Simulation summary

compound & symmetry & case & method & remark & surface energy [J/m2] & expt. \\
\hline
BaTiO$_3$ & C2/m & (001) facet, t$_{film}$ = 18.1 Å & HISS+SOC & doubtful: it includes the strain energy of another functional's geometry & 0.70 & - \\
Zr$_2$MoSi$_6$ & C222 & (001) facet, t$_{film}$ = 6.7 Å & PET-OMat-S (machine-learned potential) & - & 1.41 & - \\
V$_2$WB$_6$ & P6/mmm & (10$\bar{1}$0) facet, t$_{film}$ = 4.5 Å & TM & doubtful: it includes the strain energy of another functional's geometry & 3.19 & - \\
SnGeSSe & Pmmn & (100) facet, t$_{film}$ = 9.9 Å & DFT-LDA & doubtful: it includes the strain energy of another functional's geometry & 0.57 & - \\
ZrNi$_5$B$_2$ & Immm & (100) facet, t$_{film}$ = 6.7 Å & DFT-LDA & doubtful: it includes the strain energy of another functional's geometry & 3.08 & - \\
RhSn4 & Ccce & (110) surface, 11.1 Å film & DFT-LDA & doubtful: it includes the strain energy of another functional's geometry & 0.87 & - \\
MgCu$_2$In$_2$S$_5$ & Cm & (010) facet, t$_{film}$ = 3.9 Å & DFT (r2SCAN) & - & 0.46 & - \\
ZrO$_2$ & C2/m & (010) facet, t$_{film}$ = 16.3 Å & DFT-LDA & doubtful: it includes the strain energy of another functional's geometry & 1.54 & ZrO2 (monoclinic, P21/c): mean surface energy = 1.9 J/m² (surface enthalpy, derived from calorimetric data) \\
LiCaAs & P4/nmm & (100) facet, t$_{film}$ = 10.5 Å & LAK & doubtful: it includes the strain energy of another functional's geometry & 0.89 & - \\
pyroxene-type BiGaO$_3$ & - & (001) facet, t$_{film}$ = 14.9 Å & DFT (PBEsol) & - & 1.29 & - \\
SrRuAgP & P4/nmm & (100) surface, 7.9 Å film & mBEEF & doubtful: it includes the strain energy of another functional's geometry & 1.09 & - \\
NbRuRhAl & P4mm & (110) facet, t$_{film}$ = 8.5 Å & vdW-DF3-opt2 & doubtful: it includes the strain energy of another functional's geometry & 2.34 & - \\
Pb$_3$SnS$_2$Se$_2$ & P4/mmm & (110) facet, t$_{film}$ = 14.9 Å & DFT (PBEsol) & - & 0.28 & - \\
WPd$_2$Ag & P4/mmm & (110) facet, t$_{film}$ = 3.9 Å & r2SCAN+D3(BJ)-ATM & - & 2.15 & - \\
La$_3$CoAl$_3$Sn$_2$ & P$\bar{6}$2m & (10$\bar{1}$0) facet, t$_{film}$ = 12.8 Å & DFT (r2SCAN) & - & 0.87 & - \\
ScTi$_2$N$_2$ & Immm & (100) facet, t$_{film}$ = 9.3 Å & DFT (r2SCAN) & - & 2.66 & - \\
PdPt$_2$NiGe$_2$ & P3m1 & (11$\bar{2}$0) facet, t$_{film}$ = 8.0 Å & HISS & doubtful: it includes the strain energy of another functional's geometry & 1.64 & - \\
Ta5Ru6Cu & Immm & (001) surface, 13.1 Å film & hybrid DFT (HSE06) & doubtful: it includes the strain energy of another functional's geometry & 2.75 & - \\
TaVB$_4$ & P6/mmm & (11$\bar{2}$0) facet, t$_{film}$ = 9.1 Å & DFT (PBEsol) & - & 3.10 & - \\
hexagonal perovskite RbCoCl$_3$ & P6$_3$/mmc & (11$\bar{2}$0) facet, t$_{film}$ = 6.9 Å & MACE-MPA-0 (machine-learned potential) & - & 0.18 & - \\
TiPo & P6$_3$/mmc & (11$\bar{2}$0) facet, t$_{film}$ = 5.6 Å & DFT (PBEsol) & - & 0.73 & - \\
NbIr$_4$Al$_5$ & P4/mmm & (101) facet, t$_{film}$ = 8.7 Å & DFT (r2SCAN) & - & 2.75 & - \\
Co$_7$Ga$_3$ & C2/m & (010) facet, t$_{film}$ = 4.0 Å & hybrid DFT (HSE06) & doubtful: it includes the strain energy of another functional's geometry & 1.41 & - \\
LaNi$_2$BiSb & P4/nmm & (100) facet, t$_{film}$ = 9.1 Å & MS-PBEl & doubtful: it includes the strain energy of another functional's geometry & 0.77 & - \\